{"compound": "a-SiC:H (37 at.% Si, 38 at.% C and 25 at.% H, density 1.793 g/cm³)", "method": "r2SCAN+rVV10", "remark": "a learned potential made the glass", "cell pressure [GPa]": -2.1}
{"compound": "a-Al30.1Ta5.2Nb1.9O62.8", "method": "r2SCAN", "remark": "a learned potential made the glass", "total dielectric constant (electronic + ionic)": 10.766}
{"compound": "amorphous boron-nitrogen (69 at.% B and 31 at.% N, density 2.935 g/cm³)", "method": "r2SCAN+rVV10", "remark": "a learned potential made the glass", "clamped-ion relative permittivity": 10.3, "static dielectric constant (electronic + ionic)": 16.3}
{"compound": "amorphous Si74Al26 oxynitride with 8% N", "method": "r2SCAN+rVV10", "remark": "a learned potential made the glass; this method failed its lab check; its conductivities tend to be low", "600 K thermal conductivity by the Allen-Feldman (AF) method [W/(m K)]": 1.13}